First-principles data

Compound & Space group & Case & Method & Remark & Result \\
\hline
HfZrSeTe3 & Cm & sheet, 2 layers & r2SCAN+D3(BJ) & - & DOS within ~0.2 eV of EF 0.127 states/eV per atom \\
MgPd2Ag6 & C2/m & (001) surface, 18.0 Å film & r2SCAN-L & doubtful & DOS within ~0.2 eV of EF 0.258 states/eV per atom \\
Ta3WMo2 & Cmmm & (100) face, 4.6 Å thin film & r2SCAN+SOC & - & DOS within ~0.2 eV of EF 1.244 states/eV per atom \\
Co2AgSn4 & R-3m & (10-11) face, 3.6 Å thin film & HISS & doubtful & DOS within ~0.2 eV of EF 0.413 states/eV per atom \\
hafnium mononitride & P63/mmc & (10-10) face, 5.4 Å thin film & DFT (PBEsol) & - & DOS within ~0.2 eV of EF 0.491 states/eV per atom \\
ordered FeGe0.5Si0.5 & P4/mmm & (110) face, 9.9 Å thin film & DFT (PBEsol) & - & DOS within ~0.2 eV of EF 0.733 states/eV per atom \\
V5MoMn4 & P4/mmm & (101) face, 8.5 Å thin film & HSE06 hybrid DFT & - & DOS within ~0.2 eV of EF 0.478 states/eV per atom \\
orthorhombic NiGe & Pnma & (001) surface, 11.5 Å film & DFT (PBEsol) & - & DOS within ~0.2 eV of EF 0.460 states/eV per atom \\
La2Pd2Sn & P4/mbm & (100) face, 7.8 Å thin film & r2SCAN+SOC & - & DOS within ~0.2 eV of EF 0.584 states/eV per atom \\
samarium oxysulfide & P-3m1 & (10-11) face, 8.9 Å thin film & DFT (PBEsol) & - & DOS within ~0.2 eV of EF 3.051 states/eV per atom; spin polarization near EF 100 %; largest local magnetic moment (spin contribution) 4.989 Bohr magnetons \\
Ni2SnTe2 & P63/mmc & - & DFT-LDA & - & DOS within ~0.2 eV of EF 0.623 states/eV per atom \\
YbPd2Si & Pnma & (010) face, 10.3 Å thin film & DFT (PBEsol) & - & DOS within ~0.2 eV of EF 2.773 states/eV per atom \\